First-principles data

Hf12Be4PbSi8Te4 [C2/m, No. 12] | r²SCAN+rVV10 | density: 9.55 g/cm³ | energy above competing phases: 41 meV/atom | cohesive energy: 5.83 eV/atom | states at Fermi level: 0.30 per eV per atom
intermetallic V2Ga5 [P4/mbm, No. 127] | r2SCAN | density: 6.92 g/cm³ | energy above competing phases: -85 meV/atom | cohesive energy: 3.67 eV/atom | states at Fermi level: 0.19 per eV per atom
Be15Se17 [Cmm2] | r²SCAN+rVV10 | density: 4.31 g/cm³ | energy above competing phases: 48 meV/atom | cohesive energy: 4.09 eV/atom
SrTiTeO6 [P312, No. 149] | r2SCAN | density: 4.76 g/cm³ | energy above competing phases: -39 meV/atom | cohesive energy: 5.32 eV/atom
strontium zinc oxide SrZnO2 [P4/mmm, No. 123] | r2SCAN | density: 5.57 g/cm³ | energy above competing phases: 164 meV/atom | cohesive energy: 4.38 eV/atom
ordered In0.2Al0.8As [P21, No. 4] | r2SCAN | density: 4.16 g/cm³ | energy above competing phases: 8 meV/atom | cohesive energy: 3.68 eV/atom
intermetallic Ti2BeAl [P4/mmm, No. 123] | r2SCAN | density: 3.74 g/cm³ | energy above competing phases: 65 meV/atom | states at Fermi level: 0.42 per eV per atom
CsB4O6 [P-3, No. 147] | r2SCAN | density: 2.99 g/cm³ | energy above competing phases: 102 meV/atom | cohesive energy: 6.28 eV/atom